(101) face of α-cristobalite (SiO2) bearing 4.9 single silanols (≡Si–OH) per square nanometre, reaction O-Si(SiCl3)Cl2* + Me2NNH2 → O-Si(SiCl3)Cl(NHNMe2)* + HCl (co-reactant's ligand exchange; following O-H* + Si2Cl6 → O-Si(SiCl3)Cl2* + HCl; the grafted Si is bonded to one O of the surface; SiCl3 = trichlorosilyl), 1.63 nm² surface cell
functional: r²SCAN+rVV10
calculated thin-slab band gap including surface states before the reaction: 6.02 eV
calculated post-reaction bandgap of the thin slab with surface states included and any volatile product desorbed: 4.75 eV

pristine (001) facet of C54-type TiSi2, surface Si atom (bonded to 2 Si and 3 Ti, and to S of the adsorbate; 0.1 Å below the adsorbate-free surface's top heavy atom) beside adsorbed atomic S, at a coverage of 0.64/nm²
functional: r²SCAN ΔSCF on r²SCAN+rVV10 geometries
remark: its lab check passed, but had no case like this; the thin slab distorts; the surface is metastable, as it has a lower form
EB(Si 2p3/2) (EF = 0, calibrated to one experimental line): 99.63 eV
EB(Si 2p3/2) − EB(substrate Si 2p3/2): 0.66 eV
initial-state contribution to the Si 2p3/2 core-level shift relative to the substrate peak: 0.68 eV
final-state contribution to the Si 2p3/2 core-level shift relative to the substrate peak: -0.02 eV

amorphous indium-zinc oxide (5:1 In:Zn), In atom (neighbours O at 2.12, 2.17, 2.18, 2.22 and 2.38 Å; H at 1.95 Å; nearest metal In at 3.06 Å; 1.92 Å from the defect) at an O vacancy holding one H (charge +1; as H on metal; the missing O was bonded to 3 In; nearest metals In at 1.9 Å, In at 2.0 Å, In at 2.1 Å, In at 3.6 Å and In at 3.7 Å)
functional: HSE06 on r²SCAN geometries
remark: such values missed their lab check, which had only other elements; a learned potential made the glass
C_Q(¹¹⁵In): 184 MHz
quadrupolar asymmetry parameter ηQ: 0.20

zinc blende InP (No. 216), C–Si defect pair (C(P)–Si(In)), charge 0, atom: Si with 1 C at 1.87 Å and 3 P at 2.35 Å, part of the defect
functional: HSE06 ΔSCF on r²SCAN geometries
remark: such values missed their lab check; one k-point can split like atoms by about 0.3 eV; the frozen core may make Si's shifts 10 to 20% too large
Si 2p binding energy minus that of silicon substituting for indium in charge state +1: -0.41 eV

CF2 on the fully Si–F terminated Si(111) surface, molecular adsorbate, areal density 0.87 nm⁻²
functional: rev-vdW-DF2//r²SCAN+rVV10
remark: not checked against measurements; an idealized termination; at best metastable, as a reacted form is lower in r2SCAN+rVV10
Ead (negative values indicate attraction to the surface): -0.13 eV

clean rutile SnO2(110) surface, etch step CCl4(g) → CCl3 (near the surface, with no covalent bond to it) + Cl (on 1 Sn), where the CCl3 is held as a cation (CCl4 breaking its C-Cl bond), 1.29 nm² supercell
functional: r²SCAN+rVV10
remark: sensitive to the slab's thickness; so low a frequency is only rough
lower limit of the transition-state imaginary vibrational frequency: 22 cm-1

aqueous conversion of [Zr(C9H6NO)(OH)(H2O)4]²⁺ (distorted pentagonal bipyramidal, singlet, ligand bound by 1 phenolic O and 1 ring N) to [Zr(C9H7NO)(OH)2(H2O)3]²⁺ (octahedral, singlet, ligand bound by 1 phenolic O, protonated at ring N), balanced by liquid water; ligand, in any protonation state: 8-hydroxyquinolinate
functional: LC-ωPBE-D3(BJ)/SMD//B3LYP-D4 with no outer waters
remark: not checked against measurements
ΔG° at 25 °C: -2.8 kJ mol⁻¹

Nb(NH2)2F3 + NH3 → Nb(NH2)3F2 + HF (gas-phase protonolysis)
functional: r²SCAN-D4//ωB97X-D3(BJ)
remark: the same calculation in ωB97M-V missed its lab check on transition metals' reaction enthalpies
enthalpy change from reactants to products at 298 K: 92.1 kJ mol⁻¹

amorphous Ga-Zn oxide (Ga:Zn = 2:1), O atom (bonded to 2 Ga and 1 Zn; 3.64 Å from the defect) at an O vacancy (charge +2; the missing O was bonded to 2 Ga and 1 Zn; nearest metals Zn at 1.9 Å, Ga at 1.9 Å, Ga at 3.0 Å, Zn at 3.3 Å and Ga at 3.5 Å)
functional: r2SCAN
remark: not checked against measurements; a learned potential made the glass; without the cell's charged background, about 0.2 eV higher per unit of positive charge; with the core hole its sign may differ
O 1s binding energy shift without final-state effects, relative to the O average in the defect-free film: -0.61 eV
change in the atom's initial-state O 1s binding energy on introducing the defect: -0.16 eV

clean monoclinic ZrO2(-111) surface, reaction Zr* + 4 CH3SH(g) → Zr vacancy holding 4 H + Zr(SCH3)4(g) at a top Zr atom (originally bonded to 6 O), surface unit cell of 1.33 nm²
functional: RPBE//r²SCAN+rVV10
remark: r2SCAN+rVV10 missed its lab check on which materials etch
overall energy of reaction per atom etched: 1.23 eV

the aqueous cleavage of the Si-N bond of Si(NH2)2F-NHSiH3 (a cluster model of silicon nitride) by H3PO4, 6 further explicit waters, etchant at 1 mol/L, associative path
functional: ωB97M-V/SMD//B3LYP-D4
remark: this method missed its lab check; the change with temperature is unreliable; probably overstates the barrier, as another protonated group would leave first; ωB97M-V's Si-N barriers are far below those from measured etch rates
ΔG‡(160 °C, largest rise from reactants or any earlier minimum): 39.3 kJ mol⁻¹
decadic logarithm of the Eyring–Polanyi rate per bond in s⁻¹ at 160 °C with etchant at 1 mol dm⁻³: 8.2

tetragonal SrTiO3 (I4/mcm), Os on Ti's site, charge +3, spin 1/2, about C1 symmetry, nucleus: Sr with 12 O at 2.67 to 2.89 Å, 3.45 Å from the atom with the most spin, mean of 2 alike
functional: r²SCAN on HSE06 geometries
remark: some of the distortion may be the host's own; the isotropic part lacks core polarization
⁸⁷Sr Fermi contact constant a: -1.50 MHz
b(⁸⁷Sr) (hyperfine convention A∥ = a + 2b): -0.23 MHz